Simulation summary

With r2SCAN meta-GGA, we obtain for Ac2Fe3CoSi4 (space group #115) a mean Ac Bader volume of 23.7 Å^3, a mean Fe Bader volume of 14.1 Å^3, a mean Co Bader volume of 14.7 Å^3 and a mean Si Bader volume of 19.2 Å^3. Calculations on Ag4Zn3Al (space group #123) with r2SCAN meta-GGA yield a mean Ag Bader volume of 18.7 Å^3, a mean Zn Bader volume of 13.2 Å^3 and a mean Al Bader volume of 10.8 Å^3. Calculations on Li2Cu2PaTe4 (space group #12) with r2SCAN+rVV10 yield a mean Li Bader volume of 4.2 Å^3, a mean Cu Bader volume of 15.2 Å^3, a mean Pa Bader volume of 22.5 Å^3 and a mean Te Bader volume of 41.7 Å^3. Calculations on yttrium nickel borocarbide (space group #139) with r2SCAN meta-GGA yield a mean Y Bader volume of 13.2 Å^3, a mean Ni Bader volume of 12.0 Å^3, a mean B Bader volume of 6.6 Å^3 and a mean C Bader volume of 14.2 Å^3. Calculations on RbCuAlF6 (space group Pnma) with r2SCAN+U yield a mean Rb Bader volume of 26.0 Å^3, a mean Cu Bader volume of 8.8 Å^3, a mean Al Bader volume of 3.0 Å^3 and a mean F Bader volume of 13.6 Å^3. Calculations on Ra2PBr (space group R-3m) with r2SCAN+rVV10 yield a mean Ra Bader volume of 35.1 Å^3, a mean P Bader volume of 45.4 Å^3 and a mean Br Bader volume of 45.6 Å^3. With r2SCAN meta-GGA, we obtain for SrRhZnGe2 (space group #119) a mean Sr Bader volume of 18.1 Å^3, a mean Rh Bader volume of 21.4 Å^3, a mean Zn Bader volume of 14.9 Å^3 and a mean Ge Bader volume of 21.3 Å^3. With r2SCAN+U, we obtain for LiMnV(PO4)3 (space group #2) a mean Li Bader volume of 3.4 Å^3, a mean Mn Bader volume of 7.7 Å^3, a mean V Bader volume of 6.2 Å^3, a mean P Bader volume of 2.8 Å^3 and a mean O Bader volume of 15.6 Å^3. With r2SCAN meta-GGA, we obtain for Y2CuAuAl6 (space group #99) a mean Y Bader volume of 16.6 Å^3, a mean Cu Bader volume of 27.0 Å^3, a mean Au Bader volume of 35.7 Å^3 and a mean Al Bader volume of 15.3 Å^3. With r2SCAN meta-GGA, we obtain for TaNi14Zn (space group #123) a mean Ta Bader volume of 12.3 Å^3, a mean Ni Bader volume of 11.0 Å^3 and a mean Zn Bader volume of 10.4 Å^3. With r2SCAN meta-GGA, we obtain for CuPdOSe (space group #129) a mean Cu Bader volume of 12.7 Å^3, a mean Pd Bader volume of 16.2 Å^3, a mean O Bader volume of 15.1 Å^3 and a mean Se Bader volume of 17.5 Å^3. With r2SCAN meta-GGA, we obtain for ordered Mg2Ge0.5Si0.5 (space group #166) a mean Mg Bader volume of 7.2 Å^3, a mean Ge Bader volume of 49.6 Å^3 and a mean Si Bader volume of 49.7 Å^3.